tetragonal Pd6 Sb1 Sc1 (No. 123), neutral Sb on the Sc site, 32 atoms/cell
functional: r2SCAN
mean outward shift of the defect site's first shell of neighbours: 0.014 Å
largest shift of a host atom: 0.054 Å

hexagonal Co3 Ru3 W2 (No. 187), neutral Co-site vacancy, 24 atoms/cell
functional: r2SCAN
mean outward shift of the defect site's first shell of neighbours: 0.005 Å
largest shift of a host atom: 0.074 Å

monoclinic Ag7 Au4 Sb1 (No. 12), neutral Ag-site vacancy (site 1 of 4), 36 atoms/cell
functional: r2SCAN
mean outward shift of the defect site's first shell of neighbours: -0.048 Å
largest shift of a host atom: 0.108 Å

tetragonal Ni1 O2 Rb3 (No. 92), neutral Rb-site vacancy (4-fold site), 24 atoms/cell
functional: r2SCAN
mean outward shift of the defect site's first shell of neighbours: 0.047 Å
largest shift of a host atom: 3.150 Å

monoclinic Ca3 Cu7 Ga2 (No. 12), neutral Cu on the Ga site, 36 atoms/cell
functional: r2SCAN
mean outward shift of the defect site's first shell of neighbours: -0.015 Å
largest shift of a host atom: 0.080 Å

rhombohedral As1 Cu1 Ge1 Se1 (No. 160), neutral Cu on the As site, 28 atoms/cell
functional: r2SCAN
mean outward shift of the defect site's first shell of neighbours: -0.027 Å
largest shift of a host atom: 0.295 Å

orthorhombic C2 Nb4 Si1 (No. 63), neutral Nb-site vacancy (4-fold site), 42 atoms/cell
functional: r2SCAN
mean outward shift of the defect site's first shell of neighbours: 0.072 Å
largest shift of a host atom: 0.091 Å

tetragonal Al6 Mo1 Zr1 (No. 123), neutral Mo-site vacancy, 32 atoms/cell
functional: r2SCAN
mean outward shift of the defect site's first shell of neighbours: -0.007 Å
largest shift of a host atom: 0.100 Å

monoclinic B1 Ba2 Ge2 Ir2 (No. 12), neutral Ge on the B site, 28 atoms/cell
functional: r2SCAN
mean outward shift of the defect site's first shell of neighbours: 0.307 Å
largest shift of a host atom: 0.310 Å

SnGe3 (R3m), neutral Ge vacancy (site 4 of 6), 32-atom cell
functional: r2SCAN
mean outward shift of the defect site's first shell of neighbours: -0.122 Å
largest shift of a host atom: 0.427 Å

rhombohedral C2 F1 Sc4 (No. 166), neutral Sc-site vacancy (6-fold site), 28 atoms/cell
functional: r2SCAN
mean outward shift of the defect site's first shell of neighbours: 0.170 Å
largest shift of a host atom: 0.208 Å

SmCoSi3 (Fmm2), neutral Co-on-Sm antisite, 30-atom cell
functional: PBEsol
mean outward shift of the defect site's first shell of neighbours: -0.015 Å
largest shift of a host atom: 0.185 Å

tetragonal Pd6 Sc1 Zr1 (No. 123), neutral Zr-site vacancy, 32 atoms/cell
functional: r2SCAN
mean outward shift of the defect site's first shell of neighbours: -0.013 Å
largest shift of a host atom: 0.020 Å

monoclinic La3 Ni8 Y1 (No. 8), neutral Ni-site vacancy (site 4 of 4), 36 atoms/cell
functional: r2SCAN
mean outward shift of the defect site's first shell of neighbours: 0.097 Å
largest shift of a host atom: 0.237 Å

orthorhombic Au1 Sb1 Te2 (No. 65), neutral Sb on the Te site, 32 atoms/cell
functional: r2SCAN
mean outward shift of the defect site's first shell of neighbours: -0.039 Å
largest shift of a host atom: 0.103 Å

hexagonal N1 S1 Sc2 (No. 194), neutral N-site vacancy, 32 atoms/cell
functional: r2SCAN
mean outward shift of the defect site's first shell of neighbours: 0.088 Å
largest shift of a host atom: 0.089 Å

rhombohedral C1 Sn1 Y2 (No. 166), neutral C-site vacancy, 28 atoms/cell
functional: r2SCAN
mean outward shift of the defect site's first shell of neighbours: 0.119 Å
largest shift of a host atom: 0.121 Å

FeAgCuO4 (Imma), neutral Ag vacancy, 28-atom cell
functional: PBEsol
mean outward shift of the defect site's first shell of neighbours: -0.021 Å
largest shift of a host atom: 0.059 Å

Mg3NiIn3Ge2 (P31m), neutral Ge-on-Mg antisite, 27-atom cell
functional: r2SCAN
mean outward shift of the defect site's first shell of neighbours: -0.001 Å
largest shift of a host atom: 0.102 Å

tetragonal Cu5 Pt2 Rh1 (No. 139), neutral Cu on the Pt site, 32 atoms/cell
functional: r2SCAN
mean outward shift of the defect site's first shell of neighbours: -0.034 Å
largest shift of a host atom: 0.038 Å

Sc3CoAl3Sn2 (P31m), neutral Al vacancy, 27-atom cell
functional: r2SCAN
mean outward shift of the defect site's first shell of neighbours: -0.025 Å
largest shift of a host atom: 0.150 Å

rhombohedral F1 K1 O6 Te3 (No. 148), neutral F-site vacancy, 44 atoms/cell
functional: r2SCAN
mean outward shift of the defect site's first shell of neighbours: -0.084 Å
largest shift of a host atom: 0.168 Å

TiNb12Al3 (Pmmm), neutral Al-on-Nb antisite (site 4 of 5), 32-atom cell
functional: r2SCAN
mean outward shift of the defect site's first shell of neighbours: 0.021 Å
largest shift of a host atom: 0.088 Å

tetragonal Ag1 Au3 Ga4 Y2 (No. 115), neutral Au-site vacancy (5-fold site), 30 atoms/cell
functional: r2SCAN
mean outward shift of the defect site's first shell of neighbours: -0.340 Å
largest shift of a host atom: 0.360 Å

Mg3Zn4O7 (C2), neutral Mg vacancy (site 2 of 2), 28-atom cell
functional: r2SCAN
mean outward shift of the defect site's first shell of neighbours: 0.217 Å
largest shift of a host atom: 0.232 Å

CrRu2Zn (P4/mmm), neutral Cr-on-Zn antisite, 32-atom cell
functional: r2SCAN
mean outward shift of the defect site's first shell of neighbours: -0.022 Å
largest shift of a host atom: 0.066 Å

FeGaAl (I4mm), neutral Fe-on-Ga antisite, 27-atom cell
functional: r2SCAN
mean outward shift of the defect site's first shell of neighbours: -0.017 Å
largest shift of a host atom: 0.102 Å

tetragonal Ge1 Ni1 Sn2 Sr1 (No. 107), neutral Ni on the Ge site, 25 atoms/cell
functional: r2SCAN
mean outward shift of the defect site's first shell of neighbours: -0.080 Å
largest shift of a host atom: 0.080 Å

rhombohedral Ga4 Pt1 Ru3 (No. 166), neutral Pt-site vacancy, 32 atoms/cell
functional: r2SCAN
mean outward shift of the defect site's first shell of neighbours: -0.029 Å
largest shift of a host atom: 0.068 Å

monoclinic Ag5 Al4 Cu1 (No. 6), neutral Ag-site vacancy (site 5 of 5), 40 atoms/cell
functional: r2SCAN
mean outward shift of the defect site's first shell of neighbours: -0.059 Å
largest shift of a host atom: 0.119 Å

monoclinic Al1 As2 Ga4 Sb3 (No. 8), neutral Ga-site vacancy (next to 2 As and 2 Sb), 30 atoms/cell
functional: r2SCAN
mean outward shift of the defect site's first shell of neighbours: -0.231 Å
largest shift of a host atom: 0.332 Å

CeRu2P2 (I4/mmm), neutral Ce vacancy, 25-atom cell
functional: PBEsol
mean outward shift of the defect site's first shell of neighbours: 0.004 Å
largest shift of a host atom: 0.039 Å